First-principles data

1. F* on Si-terminated IrSi(011) (b < a < c) pre-covered with 15.3 Si nm⁻², 1.57 nm² cell: RPBE//rev-vdW-DF2 (remark: the same calculation in rev-vdW-DF2 missed its lab check on clean surfaces; the surface itself rearranges; the layer is metastable) adsorption energy (negative if bound) -5.29 eV, change in adsorption energy from the clean surface (positive if weaker) -0.19 eV
2. fully dehydroxylated α-quartz SiO2(0001) surface terminated by siloxane bridges, reaction GaMe3 → GaMe2* + Me* (dissociative adsorption), 1.44 nm² cell: HSE06-D3(BJ)//r2SCAN+rVV10 (remark: not checked against measurements; another bond may react more easily; may be largely strain) reaction energy (from the separated reactants to the product) 2.24 eV
3. an O vacancy with added NH near the interface of amorphous HfO2 on amorphous InGaZn4O7, 0.2 Å into the amorphous HfO2 from interface 1: HISS (remark: one site in one model; the passivant doesn't stay bonded at the defect; the defect moves or rebonds away from this site; includes a wider rearrangement of the stack; its depth differs with its charge; the same calculation in HSE06 missed its lab check) transition level above valence band of amorphous InGaZn4O7 (+4/+3) 2.00 eV
4. C2H6* → C2H5* + H* step on the (001) face of Al/Cu-terminated η2-CuAl, indexed with b < c < a: RPBE//rev-vdW-DF2 energy of the transition state relative to the gas-phase reactant 1.68 eV
5. a parallel bilayer of MgBr2 on SnSe2 in AbC BcA stacking, sites lettered from the bottom, anions in capitals, strained to a common lattice: HSE06-D3(BJ) on r2SCAN+rVV10 geometries (remark: not checked against measurements) electrostatic potential step (vacuum above minus below) 85.8 mV
6. CH3CH(CH3)OH on Mo(110) with 2.9 preadsorbed (CH3)3CN per nm², 1.75 nm² cell: RPBE//rev-vdW-DF2 (remark: the same calculation in rev-vdW-DF2 missed its lab check on clean surfaces) adsorption energy (negative if bound) 0.95 eV
7. Y2O3(111) (bixbyite, clean surface), F atom (in F5Mo; bonded to Mo; F-Mo 1.84 Å; one of 3 alike) of reacted MoF6 (split into F5Mo (on O and Y) and F (on Y)), coverage 0.52 per nm²: HSE06 ΔSCF on r2SCAN+rVV10 geometries (remark: its lab check passed, but had no case like this; other products may be lower; less sure, as electrons probably drifted into a level that the hole pulls down) core-level F 1s binding energy (from the vacuum level of the adsorbate-free surface, calibrated to one measured line) 690.39 eV
8. TaN in P-6m2, I migration by the interstitial mechanism, at rest I takes a site of N and pushes that atom out, in the fastest direction, within the (001) plane, under 1 bar of I2, as if the solution stayed dilute and no compound formed: RPBE + harmonic transition-state theory on rescaled r2SCAN geometries and vibrations (remark: not checked against measurements; the small cell strains the interstitial, raising its energy; the small cell strains the saddle, raising its energy; one saddle of the network is mostly a move of host atoms, with an assumed prefactor; a lower path may have been missed) log10 of the permeability in atoms/(m s) (100 °C) -261.9, log10 of the permeability in atoms/(m s) (400 °C) -137.6, log10 of the permeability in atoms/(m s) (800 °C) -80.0